DFT results

crystal & space group & system & theory & remark & vertical emission energy for radiative hole capture at charge state -3 [eV] & optical ionization energy (vertical) for hole detrapping from charge -2 [eV] \\
\hline
monoclinic HfO2 & P21/c & Cu on Hf's site, net spin 1 μB at charge -2 and 0 μB at charge -3 & DD-r²SCAN & the host also self-traps holes; such values missed their lab check & 3.89 & 6.13 \\